| Compound | Symmetry | Case | Theory | Result |
|---|---|---|---|---|
| tetragonal Cu2InGaSe4 (copper indium gallium selenide) | I-4 | - | PET-OMAD-S (machine-learned potential) | volume 22.8 Å³/atom |
| cubic Sn5Ge3 (tin germanide) | P-43m | under biaxial strain of +2.4% in the (001) plane | DFT-PBEsol | density 5.460 g/cm³; mean distance to the nearest neighbour 2.703 Å; shortest distance from Sn to its first shell of neighbours 2.688 Å; longest distance from Sn to its first shell of neighbours 2.801 Å; strain normal to the (001) plane -2.321 % |